First-principles data

* rutile TiO2 (P42/mnm), Fe on Ti's site, charge -1, spin 5/2, about D2h symmetry, nucleus: Ti with 6 O at 1.90 to 2.05 Å, 3.51 Å from the atom with the most spin, mean of 4 alike: PBEsol on HSE06 geometries (remark: hardly checked against measurements for such a metal) isotropic HFCC of titanium-47 -0.46 MHz, axial component of the ⁴⁷Ti hyperfine tensor, (A∥ − a_iso)/2 -0.17 MHz
* tetragonal strontium titanium trioxide, vanadium-on-Ti substitution, charge 0, spin 1/2, about C1 symmetry, nucleus: Ti with 6 O at 1.87 to 2.05 Å, 3.87 Å from the atom with the most spin, mean of 2 alike: HSE06 (remark: hardly checked against measurements for such a metal; some of the distortion may be the host's own) isotropic HFCC of titanium-47 1.07 MHz, axial component of the ⁴⁷Ti hyperfine tensor, (A∥ − a_iso)/2 0.11 MHz
* o-hafnium(IV) oxide (#29), Ti_Hf, charge +1, spin 1/2, about C1 symmetry, nucleus: Ti with 7 O at 1.89 to 2.26 Å, part of the defect, 2.14 Å from the atom with the most spin: DD-PBE0 on HSE06 geometries (remark: transition-metal guests' couplings missed their lab check; a lower, rearranged state exists; much of the isotropic part may be the PAW potential's error; the electron may be partly the host's own; the orbital term is left out, and may be large) isotropic HFCC of titanium-47 3.34 MHz